hydroxylated monoclinic ZrO2(-111), with 4.5 bridging OH per nm², surface Zr atom (bonded to 6 O, and to O of the adsorbate; 1.5 Å below the adsorbate-free surface's top heavy atom; one of 2 alike) beside reacted 2,2,6,6-tetramethyl-3,5-heptanedione (enol) (split into C11H19O2 (on Zr) and H (on O)), coverage 0.56 per nm² by HSE06 ΔSCF on r2SCAN+rVV10 geometries (remark: its lab check passed, but had no case like this; its calibration, in a metal, may not carry over; other products may be lower; less sure for a transition metal in a compound) -> core-level Zr 3d5/2 binding energy (from the vacuum level of the adsorbate-free surface, calibrated to one measured line) 186.15 eV